formula	system	functional	remark	binding energy Eb of the oxygen 1s level with respect to the vacuum level of the surface without adsorbates (calibrated to one measured line) [eV]	ΔEB(O 1s) relative to the substrate line [eV]
α-cristobalite SiO2(101) surface with 4.9 single silanol groups per nm²	O atom (in a molecule with no bond to the surface; bonded to C; accepting 2 H bonds from O) of intact adsorbed acetylacetone (enol), coverage 0.61 per nm²	PBEsol ΔSCF on r2SCAN+rVV10 geometries	its lab check passed, but had no case like this	537.91	-0.03